Simulation summary

r²SCAN molecular dynamics run on bare m-HfO₂(-111) surface, one impact of a neutral 25 eV Ar atom, incident along the normal, aimed at a point 0.1 Å from the highest Hf atom, on a line that passes 1.69 Å from O at the top and 0.10 Å from Hf 0.9 Å below the top, slab at 0 K, depths below the host's highest atom, negative above it (remark: one trajectory, not a mean) finished: gain in potential energy (at 39.4 fs) = 3.87 eV, gain in potential energy (at 48.5 fs) = 3.63 eV, gain in potential energy (at 57.3 fs) = 5.09 eV, gain in potential energy (at 66.1 fs) = 5.67 eV, gain in potential energy (at 108 fs) = 9.61 eV, gain in potential energy (at 150 fs) = 9.32 eV
PW6B95-D3(BJ)//ωB97X-D3(BJ) run on the gas-phase addition MoO2Br2 + Si2H6 → MoO(SiH3O)(SiH3)Br2 (remark: not checked against measurements) finished: reaction enthalpy at 298 K = -69.1 kJ/mol
r²SCAN-D4/SMD//B3LYP-D4 run on the aqueous cleavage of the Si-O bond of Si(OSiH3)2(NH2)-OSiH3 (a cluster model of silicon oxynitride) by water, 3 further explicit waters, in pure water, an alternative to the lowest path found, associative path (remark: this method missed its lab check) finished: Gibbs energy barrier at 25 °C (largest rise from the reactants or any minimum reached first) = 67.6 kJ/mol
BEEF-vdW on rev-vdW-DF2 geometries run on (111) face of Si with one Si–H bond per top-layer atom, ordered monolayer of the alkene C4H8 (Si-H* + R-CH=CH2 → Si-CH2CH2R*, R = ethyl), 5.21 molecules/nm², 2 per cell (remark: this kind of calculation missed its lab check; such changes were mostly too negative) finished: change in work function on coating (the step in the vacuum level, with no band bending) = -0.90 eV
r²SCAN-D4//ωB97X-D3(BJ) run on gas-phase formation of TaHF₄ and Al(CH₃)₂F from TaF₅ and AlH(CH₃)₂ via ligand exchange (remark: not checked against measurements) finished: reaction enthalpy at 298 K = -18.2 kJ/mol
r2SCAN meta-GGA run on Mo in Im-3m, (110) biaxial tension, equal in-plane strains, zero out-of-plane normal stress finished: strain normal to the plane (at 10% biaxial strain) = -9.8 %, strain normal to the plane (at 11% biaxial strain) = -11.3 %, strain normal to the plane (at 12% biaxial strain) = -12.8 %
HSE06 on r²SCAN geometries run on amorphous InGaZnO₄ generated with a cooling rate of 3 K/ps, O atom (bonded to 2 In, 1 Ga and 1 Zn at 2.04 to 2.19 Å), defect-free quenched configuration #5 (remark: such values missed their lab check; a learned potential made the glass; the sign means little, as η is near 1) finished: quadrupole coupling C_Q of ¹⁷O = -2.79 MHz
ωB97X-D3(BJ) run on post-reactive complex for ScCl₃ + SiH₂I₂ → ScCl₂I + SiH₂ClI (ligand exchange, gas phase), spin singlet finished: entropy at 298 K and 1 bar relative to the separated reactants = -156.2 J/(mol K), total Hirshfeld charge on the first reactant's atoms = -0.05 e
DFT (PBEsol) run on P42/nmc tetragonal ZrO₂, La on 6.25% of cation sites, compensating O vacancies on 1.56% of O sites, 0% biaxial strain relative to the polar phase's (001) plane, lowest-energy orientation for this phase, one Zr₃₀La₂O₆₃ SQS cell (remark: not checked against measurements) finished: theoretical band gap (counting any defect levels) = 3.95 eV
HSE06 ΔSCF on r²SCAN+rVV10 geometries run on amorphous Al₂O₃ with 7.2 OH groups/nm², C atom (bonded to H and 2 C; one of 3 alike) of intact adsorbed pyridine, adsorption density 0.90 nm⁻² (remark: not checked against measurements; one small patch, and a learned potential made the glass; the surface is metastable, as it has a lower form) finished: core-level C 1s binding-energy shift (relative to C bonded to H and 2 C in gaseous pyridine, 1.39 and 1.39 Å from its heavy neighbours) = 0.35 eV
r2SCAN meta-GGA run on 4H-SiC in P6₃mc, N_C-Oᵢ, 4H polytype, charge +1, Cs symmetry, atom: the defect's N, with 4 Si and 1 O as neighbours finished: on-site force constant (stiffest axis, with all other atoms held) = 27.3 eV/Å², on-site force constant (middle axis, with all other atoms held) = 25.6 eV/Å², on-site force constant (softest axis, with all other atoms held) = 13.8 eV/Å²
scalar-relativistic MP2 run on pair of neutral Ru and Rh atoms in vacuum, lowest-energy electronic solution found, vs. two non-interacting atoms (remark: not checked against measurements) finished: interaction energy (0.4 Å apart) = 5477.3 eV, interaction energy (0.45 Å apart) = 3879.4 eV, interaction energy (0.5 Å apart) = 2842.0 eV, interaction energy (0.6 Å apart) = 1621.2 eV, interaction energy (0.7 Å apart) = 946.5 eV, interaction energy (0.8 Å apart) = 543.9 eV
B3LYP-D4/C-PCM run on second intermediate in the aqueous cleavage of the Hf-O bond of Hf(OH)3-OHf(OH)3 (a cluster model of HfO2) by F⁻, no further explicit waters, etchant at 1 mol/L, a path on which the metal first binds the new group; at this point: with the bond whole and a new group other than water on the metal finished: Hf-O distance (bond to the leaving group) = 2.209 Å, Hf-F distance (new bond) = 2.005 Å, angle between the new bond and the bond to the leaving group = 179 degrees
r²SCAN-D4//ωB97X-D3(BJ) run on the gas-phase ion-pair formation e⁻ + MoCpCl(CO)3 → MoCpCl(CO)2⁻ + CO⁺ + e⁻ (remark: not checked against measurements) finished: thermochemical threshold energy at 0 K = 12.96 eV
DFT (PBEsol) run on Ir in Fm-3m, hydrostatic tensile loading (remark: not checked against measurements; in r2SCAN an instability sets in before the peak) finished: ideal hydrostatic tensile strength (first peak of the true stress) = 54.3 GPa, engineering mean linear strain at the peak stress = 14 %
r²SCAN-D4/SMD//B3LYP-D4 run on the aqueous cleavage of the Si-C bond of Si(OH)3-CH2SiH3 (a cluster model of SiC or SiCO) by water, 1 further explicit water, in pure water, direct path with no adduct (remark: this method missed its lab check) finished: Gibbs energy barrier at 25 °C (largest rise from the reactants or any minimum reached first) = 179.5 kJ/mol, log10 of the Eyring rate per bond in s⁻¹ (25 °C, in pure water) = -18.6
optB88-vdW//rev-vdW-DF2 run on reaction tmm* → CH2C(CH)CH2* + H* on Ru(10-11), tmm: trimethylenemethane (remark: not checked against measurements) finished: reaction energy (each species adsorbed separately) = -0.04 eV
r²SCAN on r²SCAN+rVV10 geometries run on amorphous SiO₂ with 4.1 Si-CH₃ groups/nm², reacted acetone (turned into C4H9O (with CH3 from the slab, on Si)), adsorption density 0.69 nm⁻² (remark: one small patch, and a learned potential made the glass; other products may be lower) finished: shift of the vacuum level by the adsorbate (relative to the adsorbate-free surface) = -0.21 eV
r²SCAN+rVV10//rev-vdW-DF2 run on H2O adsorbed on Al/Rh-terminated RhAl(110) (remark: the same calculation in rev-vdW-DF2 missed its lab check on binding energies) finished: harmonic free energy of adsorption at 10 Pa (200 °C) = 0.48 eV, harmonic free energy of adsorption at 10 Pa (300 °C) = 0.69 eV, harmonic free energy of adsorption at 10 Pa (400 °C) = 0.90 eV
PBEsol ΔSCF on r²SCAN+rVV10 geometries run on adsorbate-free W (110) facet, Al atom (in CH3Al; bonded to C, and to 4 W of the surface) of reacted AlMe3 (split into CH3Al (on W) and 2 × CH3 (on W)), adsorption density 0.88 nm⁻² (remark: its lab check passed, but had no case like this; its calibration, in a metal, may not carry over; other products may be lower) finished: core-level Al 2p3/2 binding energy (from the Fermi level, calibrated to one measured line) = 71.99 eV
HSE06 on r²SCAN+rVV10 geometries run on ZrO₂ with the monoclinic P21/c structure and 6.25% cationic substitution by Ti, 0% biaxial strain relative to the polar phase's (001) plane, lowest-energy orientation for this phase, one Zr₃₀Ti₂O₆₄ SQS cell (remark: not checked against measurements) finished: theoretical band gap (counting any defect levels) = 4.74 eV
DFT (PBEsol) run on wurtzite GaN with Lu on 8.33% of the cation sites, (0001) film at +1% biaxial strain, one quasi-random Ga44Lu4N48 cell, single domain (remark: not checked against measurements) finished: elastic constant C11 = 298 GPa, elastic constant C12 = 116 GPa, elastic constant C13 = 99 GPa, elastic constant C33 = 305 GPa, elastic constant C44 = 86 GPa
HISS run on O vacancy with 2 N in place of 2 O beside it near the interface of amorphous Al2O3 on bixbyite In2O3(001), at a depth of 0.0 Å from interface 1 in bixbyite In₂O₃ (remark: one site in one model; includes a wider rearrangement of the stack; not checked against measurements) finished: passivation reaction energy (negative if exothermic) exchanging atoms with N2 molecules and O2 molecules (Fermi level at mid-gap of bixbyite In2O3) = 2.45 eV
HSE06 hybrid DFT run on wurtzite GaN in P63mc, Cu on Ga's site, charge +1, spin 3/2, about C3v symmetry, nucleus: Ga with 4 N at 1.94 to 1.95 Å, 5.51 Å from the atom with the most spin, mean of 3 alike (remark: the isotropic part lacks core polarization) finished: isotropic ⁶⁹Ga hyperfine coupling a = -3.05 MHz, axial ⁶⁹Ga hyperfine coupling b (A∥ = a + 2b) = 0.14 MHz